Simulation summary

pristine W(110), reaction Ru(EtCp)2 → C14H17Ru* + H* (by C-H scission; Ru(EtCp)2 = bis(ethylcyclopentadienyl)ruthenium) at a full inhibitor layer of butanethiol (bound by BuSH → C4H9* + S* + ½ H2; 2.7 per nm²), less one molecule per cell,, 1.48 nm² cell; rev-vdW-DF2//r2SCAN+rVV10 (remark: not checked against measurements); TS energy relative to separated reactants -0.38 eV; transition-state energy relative to the adsorbed state 1.03 eV; ΔE‡ shift of the TS level by the inhibitor (inhibited − uninhibited, best site on each) 3.07 eV
a-SiO<sub>2</sub> slab with 4.1 surface OH per nm², reaction [C2H3O2]* + Hf(MeCp)2Me2 → Me* + [C2H3O2]Hf(MeCp)2Me (Hf(MeCp)2Me2 = dimethylbis(methylcyclopentadienyl)hafnium) at a full inhibitor layer of acetic acid (bound by AcOH + OH* → C2H3O2* + H2O; 3.4 per nm²), less one molecule per cell,, 1.45 nm² cell; r2SCAN+rVV10 (remark: not checked against measurements; from a constrained structure, not a true saddle; one patch of a glass that a learned potential made; the slab has a lower form); TS energy relative to separated reactants 0.56 eV; transition-state energy relative to the adsorbed state 1.35 eV
bare Ru(0001), reaction HfCl4 → HfCl3* + Cl* at a full inhibitor layer of methanethiol (bound by MeSH → CH3S* + ½ H2; 6.3 per nm²), less one molecule per cell,, 1.57 nm² cell; optB88-vdW//r2SCAN+rVV10 (remark: not checked against measurements; an unconfirmed saddle; the inhibitors move aside, over an unknown barrier); TS energy relative to separated reactants -1.22 eV; transition-state energy relative to the adsorbed state 0.34 eV; ΔE‡ shift of the TS level by the inhibitor (inhibited − uninhibited, best site on each) 1.03 eV